hybrid DFT (HSE06) predicts that Zr2SnSe3Te3 [P3m1] (remark: doubtful) has a near-Fermi-level density of states (DOS, window half-width ≈ 0.2 eV) of 0.134 states/eV per atom.

DFT (r2SCAN) predicts that Ti3Ir2CuGa2Al [Amm2] has a near-Fermi-level density of states (DOS, window half-width ≈ 0.2 eV) of 0.395 states/eV per atom.

mBEEF predicts that TiCo4Ga [F-43m] (remark: doubtful) has a near-Fermi-level density of states (DOS, window half-width ≈ 0.2 eV) of 0.672 states/eV per atom, an electron spin polarization in an energy window around EF of -13.88 % and a maximum local spin moment of 1.193 μ_B.

DFT (PBEsol) predicts that IrRh [P-6m2] has a near-Fermi-level density of states (DOS, window half-width ≈ 0.2 eV) of 1.385 states/eV per atom, a mean Fermi speed of 4.341 10⁵ m/s, a direction-averaged Drude plasma frequency of 8.263 eV, a bare in-plane plasma frequency ωp,ab of 7.922 eV, a c-axis unscreened plasma energy of 8.905 eV and a directionally averaged resistivity–mean free path product of 4.047 10⁻¹⁶ Ω m².

AM05 gives CaSc3 [P-6m2] a near-Fermi-level density of states (DOS, window half-width ≈ 0.2 eV) of 1.828 states/eV per atom and a mean Fermi speed of 1.248 10⁵ m/s.

hybrid DFT (HSE06) gives LaRu2In2C [P4/mmm] a near-Fermi-level density of states (DOS, window half-width ≈ 0.2 eV) of 0.449 states/eV per atom.

DFT (PBEsol) predicts that K2HfRuO6 [Fm-3m] has a near-Fermi-level density of states (DOS, window half-width ≈ 0.2 eV) of 0.489 states/eV per atom, an electron spin polarization in an energy window around EF of 7.54 % and a maximum local spin moment of 0.127 μ_B.

BEEF-vdW predicts that VSnS2Se2 [P-3m1] has a near-Fermi-level density of states (DOS, window half-width ≈ 0.2 eV) of 0.292 states/eV per atom, an electron spin polarization in an energy window around EF of 86.78 % and a maximum local spin moment of 1.271 μ_B.

HISS predicts that TaHfWMo [F-43m] (lattice parameters set to TaNbWMo values) has a near-Fermi-level density of states (DOS, window half-width ≈ 0.2 eV) of 0.914 states/eV per atom and a mean Fermi speed of 6.634 10⁵ m/s.

BLYP predicts that NbAuLi [Cmme] (at a pressure of 12 GPa) has a near-Fermi-level density of states (DOS, window half-width ≈ 0.2 eV) of 0.629 states/eV per atom.

PBEsol+SOC predicts that Gd2BiO2 [I4/mmm] (+1% uniaxial strain along [001], other dimensions held) has a near-Fermi-level density of states (DOS, window half-width ≈ 0.2 eV) of 0.155 states/eV per atom, a maximum local spin moment of 6.724 μ_B and a maximum absolute local orbital moment of 0.034 μ_B.

OFR2 predicts that Cu2SbTe [Amm2] has a near-Fermi-level density of states (DOS, window half-width ≈ 0.2 eV) of 0.397 states/eV per atom and a mean Fermi speed of 7.447 10⁵ m/s.

DFT (PBEsol) predicts that ScGe [Cmcm] has a near-Fermi-level density of states (DOS, window half-width ≈ 0.2 eV) of 0.502 states/eV per atom and a mean Fermi speed of 4.491 10⁵ m/s.

rev-vdW-DF2 gives 1T-TaSe2 [P-3m1] ([1-100] axis strained by +2%, remaining dimensions unchanged) a near-Fermi-level density of states (DOS, window half-width ≈ 0.2 eV) of 0.562 states/eV per atom, a mean Fermi speed of 4.875 10⁵ m/s, a total energy per atom referenced to zero strain of 3.904 meV per atom and a uniaxial stress (+ tensile, − compressive) of 2.618 GPa.

AM05 gives Ta2CN [P3m1] a near-Fermi-level density of states (DOS, window half-width ≈ 0.2 eV) of 0.588 states/eV per atom and a mean Fermi speed of 3.439 10⁵ m/s.

DFT (r2SCAN) predicts that Nb2Cu [P21/m] (lattice parameters set to V2Cu values) has a near-Fermi-level density of states (DOS, window half-width ≈ 0.2 eV) of 0.501 states/eV per atom.

DFT (LDA) predicts that MgAg2SnSe4 [P-42m] (+3% [001] uniaxial strain) has a near-Fermi-level density of states (DOS, window half-width ≈ 0.2 eV) of 0.141 states/eV per atom.

DFT (LDA) gives NbTa2W3 [Cmm2] a near-Fermi-level density of states (DOS, window half-width ≈ 0.2 eV) of 0.684 states/eV per atom.

hybrid DFT (HSE06) gives HfPdAgAl [F-43m] (at 10 GPa) a near-Fermi-level density of states (DOS, window half-width ≈ 0.2 eV) of 0.273 states/eV per atom and a mean Fermi speed of 6.578 10⁵ m/s.

hybrid DFT (HSE06) predicts that BaPtZnGa2 [I-4m2] has a near-Fermi-level density of states (DOS, window half-width ≈ 0.2 eV) of 0.357 states/eV per atom.

hybrid DFT (HSE06) gives Pd7Zn [Fm-3m] a near-Fermi-level density of states (DOS, window half-width ≈ 0.2 eV) of 1.057 states/eV per atom.

hybrid DFT (HSE06) gives LaNi3Cu2 [P6/mmm] ((0001)-plane biaxial strain: -1.2%) a near-Fermi-level density of states (DOS, window half-width ≈ 0.2 eV) of 0.312 states/eV per atom, a total energy per atom referenced to zero strain of 3.258 meV per atom and an average in-plane normal stress (+ tensile, − compressive) of -3.134 GPa.

WC predicts that HfCrAg [P4/nmm] (lattice parameters set to HfNbAg values) has a near-Fermi-level density of states (DOS, window half-width ≈ 0.2 eV) of 0.851 states/eV per atom.

hybrid DFT (HSE06) predicts that Co2RuSi2 [I4/mmm] has a near-Fermi-level density of states (DOS, window half-width ≈ 0.2 eV) of 0.545 states/eV per atom, a Hill-averaged shear modulus GH of 47.46 GPa, an isotropic Young's modulus in the Voigt–Reuss–Hill (VRH) scheme of 133.2 GPa, an elastic stiffness constant C11 of 263.4 GPa, an elastic stiffness constant C12 of 215.6 GPa and an elastic stiffness constant C13 of 194.1 GPa.

hybrid DFT (HSE06) gives C54 TiSi2 a near-Fermi-level density of states (DOS, window half-width ≈ 0.2 eV) of 0.284 states/eV per atom.

LAK gives Cu3AsS4 [P-43m] a near-Fermi-level density of states (DOS, window half-width ≈ 0.2 eV) of 0.258 states/eV per atom.

hybrid DFT (HSE06) predicts that IrCuZn4 [P4/mmm] has a near-Fermi-level density of states (DOS, window half-width ≈ 0.2 eV) of 0.251 states/eV per atom.

r2SCAN-L predicts that Zr2NbPd [P4/mmm] has a near-Fermi-level density of states (DOS, window half-width ≈ 0.2 eV) of 0.854 states/eV per atom and a mean Fermi speed of 3.819 10⁵ m/s.

DFT (LDA) gives MoPt2-type VNi2 (-2.4% biaxial (001) strain at constant perpendicular cell length) a near-Fermi-level density of states (DOS, window half-width ≈ 0.2 eV) of 0.782 states/eV per atom and a mean Fermi speed of 3.735 10⁵ m/s.

r2SCAN+rVV10 gives Mn2GaBi3 [P-4m2] a near-Fermi-level density of states (DOS, window half-width ≈ 0.2 eV) of 0.522 states/eV per atom, an electron spin polarization in an energy window around EF of -33.95 % and a maximum local spin moment of 4.120 μ_B.

DFT (LDA) predicts that YCo3B2 [P6/mmm] has a near-Fermi-level density of states (DOS, window half-width ≈ 0.2 eV) of 0.540 states/eV per atom.

GW (G₀W₀@PBE) predicts that NiAl2 [Fm-3m] has a near-Fermi-level density of states (DOS, window half-width ≈ 0.2 eV) of 0.498 states/eV per atom and a mean Fermi speed of 7.591 10⁵ m/s.